Crystal & Symmetry & Case & Functional & Remark & Result \\
\hline
180° domain wall on the (21-30) plane in wurtzite Al$_{0.750}$Y$_{0.250}$N & - & IDB*-type boundary kinked every 2½ cells, advancing by displacement of its kinks, a single 216-site random arrangement & PBEsol on r2SCAN+rVV10 geometries & not checked against measurements; a lower form on the path isn't counted & domain wall energy density 206 mJ/m² \\
Pd2Al3 & P-3m1 & off-center O on Pd's site & r2SCAN + defect scattering theory & not checked against measurements & Tr(Δρ$_0$)/(3c) (c → 0) 21.6 μΩ cm per at.%; a-axis residual resistivity per atomic percent in the dilute limit 18.9 μΩ cm per at.%; out-of-plane (c-axis) residual resistivity per at.%, dilute limit 27.2 μΩ cm per at.% \\
the aqueous cleavage of the Si-Si bond of SiF-Si across the dimer of a nine-atom cage cut from Si(100) and capped with H (a cluster model of silicon) by HF & - & 3 further explicit waters, etchant at 1 mol/L, associative path & ωB97M-V/C-PCM//B3LYP-D4 & this method missed its lab check & Gibbs free energy of activation ΔG‡ at 25 °C for the greatest climb from the reactants or any previously reached minimum 84.1 kJ/mol; log10 of the per-bond transition state theory rate in s⁻¹ at 25 °C in 1 M etchant -1.9 \\
La5Pb3As & P63/mcm & r2SCAN structure & r2SCAN meta-GGA & its Fermi surface is small, so slight doping could change this greatly & a-axis ρ₀λ figure of merit in the constant-mean-free-path approximation 399 ×10⁻¹⁶ Ω m²; c-axis ρ₀λ figure of merit in the constant-mean-free-path approximation 251 ×10⁻¹⁶ Ω m²; resistivity-mean free path product ρλ in the constant-λ approximation (from the orientationally averaged conductivity) 334 ×10⁻¹⁶ Ω m² \\
a-InGaZnO$_4$ (cooling rate 270 K/ps) & - & In atom (bonded to 5 O at 2.07 to 2.26 Å), defect-free, melt-quenched sample 2 & HSE06 on r2SCAN geometries & such values missed their lab check, which had only other elements; a learned potential made the glass & QCC C_Q for In-115 138 MHz \\
SiHCl$_3$* on Ru(0001) & - & - & r2SCAN+rVV10//rev-vdW-DF2 & the same calculation in rev-vdW-DF2 missed its lab check on binding energies; some starts fell apart, so it may be short-lived & harmonic ΔG$_{ads}$ at 200 °C, 10 Pa 0.39 eV; harmonic ΔG$_{ads}$ at 300 °C, 10 Pa 0.63 eV; harmonic ΔG$_{ads}$ at 400 °C, 10 Pa 0.87 eV \\
bare monoclinic ZrO2(-111) & - & N atom (bonded to 2 C and Hf) of intact adsorbed HfCp(NMe2)3, coverage 0.75 per nm² & r2SCAN+rVV10 & - & length of the shortest nitrogen–carbon bond 1.45 angstrom; length of the longest nitrogen–carbon bond 1.46 angstrom; N–Hf bond length 2.12 angstrom; z coordinate relative to the highest non-hydrogen atom of the slab without adsorbate 2.3 angstrom \\
O vacancy with one extra N atom near the interface between (001)-oriented bixbyite In$_2$O$_3$ and an amorphous Al$_2$O$_3$ overlayer & - & 0.0 Å deep in bixbyite-phase In$_2$O$_3$, relative to interface 1 & r2SCAN meta-GGA & one site in one model; shallow levels aren't counted; includes a wider rearrangement of the stack & equilibrium charge state (E$_F$ at the VBM of bixbyite-phase In$_2$O$_3$) 3 e; most stable charge state for E$_F$ at the bixbyite In$_2$O$_3$ CBM -1 e \\